According to RPBE, a single Zn adatom at a close-packed step of Ir(100) has an E(step foot) − E(terrace) of -0.116 eV.